DFT results

compound	case	functional	remark	average La–ligand bond length [angstrom]	shortest La bond length [angstrom]	effective co-ordination number of lanthanum	maximum lanthanum offset with respect to its site in the ideal structure [angstrom]	average Ba–ligand bond length [angstrom]	shortest Ba bond length [angstrom]
perovskite BaTiO3 with 2 La for Ba and 2 Sc for Ti in 8 formula units	one quasi-random cell, stress-free, space group Cm	r²SCAN+rVV10	not checked against measurements	2.706	2.497	10.8	0.21	2.860	2.774